Calculated properties

compound	space group	case	method	N(E) within ~0.4 eV of E_F [states/eV per atom]
orthorhombic ordered TiW₀.₅Mo₀.₅SSe₃	Pmm2, #25	+1% biaxial strain in the (010) plane	HISS+SOC	0.234
orthorhombic WReSSe₃	Pmn2₁, #31	-	DFT (LDA)	0.377